Computed values

Formula, Space group, Functional, Result, measured
SrHo2Te3, P63/mmc, r²SCAN, density 7.06 g/cm3; electronic density of states at the Fermi level N(EF) 0.291 per eV per atom, -
neodymium oxytungstate, P212121, HSE06, density 7.13 g/cm3; E_compound − E_competing phases 12 meV/atom, "Nd2WO6 (monoclinic, scheelite-related, C2/c): density 7.55 g/cm³ (single crystal, X-ray density, X-ray diffraction)"
VTc2Si, P4/mmm, PBEsol, density 8.75 g/cm3; E_compound − E_competing phases 73 meV/atom; electronic density of states at the Fermi level N(EF) 0.57 per eV per atom, -
SiS2, Fdd2, r2SCAN+rVV10, density 2.16 g/cm3; E_compound − E_competing phases 14 meV/atom; atomization energy per atom 4.40 eV per atom, "SiS2 (Ibam): cohesive energy 4.21 eV per atom (heats of formation); SiS2 (orthorhombic, Ibam): density 2.04 g/cm³"
η-W6Fe6C, -, r²SCAN, density 14.40 g/cm3; E_compound − E_competing phases 76 meV/atom; atomization energy per atom 6.37 eV per atom; electronic density of states at the Fermi level N(EF) 0.59 per eV per atom, -
ReAl, Pm-3m, r²SCAN, density 12.60 g/cm3; atomization energy per atom 5.57 eV per atom; electronic density of states at the Fermi level N(EF) 1.033 per eV per atom, -
TlPbF3, Pnma, r2SCAN+rVV10, density 7.80 g/cm3; E_compound − E_competing phases 76 meV/atom; atomization energy per atom 3.86 eV per atom, -
Ti7O9N2, C2/m, r²SCAN, density 4.40 g/cm3; E_compound − E_competing phases 29 meV/atom; atomization energy per atom 6.73 eV per atom; electronic density of states at the Fermi level N(EF) 0.34 per eV per atom, -
Li5Zn2Ni3In5O15, Cmcm, r²SCAN, density 6.16 g/cm3; E_compound − E_competing phases 24 meV/atom; atomization energy per atom 4.37 eV per atom, -
ordered W0.5Mo0.5O2, I41md, r2SCAN+U, density 8.10 g/cm3; E_compound − E_competing phases 34 meV/atom, -
IrPtSb3, R-3, r²SCAN, density 11.05 g/cm3; E_compound − E_competing phases 121 meV/atom; atomization energy per atom 4.42 eV per atom; electronic density of states at the Fermi level N(EF) 0.34 per eV per atom, -
Ta2W3Ge2Si8, I4/mmm, r2SCAN+rVV10, density 10.11 g/cm3; E_compound − E_competing phases 67 meV/atom; atomization energy per atom 6.19 eV per atom; electronic density of states at the Fermi level N(EF) 0.17 per eV per atom, -
ordered Sn3As3.5P0.5, C2, r2SCAN+rVV10, density 5.53 g/cm3; E_compound − E_competing phases 26 meV/atom; atomization energy per atom 3.33 eV per atom, -
Be2AlF7, R-3, r²SCAN, density 2.35 g/cm3; E_compound − E_competing phases 7 meV/atom; atomization energy per atom 5.38 eV per atom, -
MgTe, Fm-3m, r2SCAN+rVV10, density 4.84 g/cm3; E_compound − E_competing phases 42 meV/atom; atomization energy per atom 3.13 eV per atom, "MgTe (phase not stated): cohesive energy 132 kcal/mol (four-coordinate structure); MgTe (wurtzite, P63mc): density 3.86 g/cm³ (calculated (X-ray) density)"
ordered Sn0.75Ge0.25Te, R3m, r2SCAN+rVV10, density 6.25 g/cm3; E_compound − E_competing phases 19 meV/atom; atomization energy per atom 3.27 eV per atom, -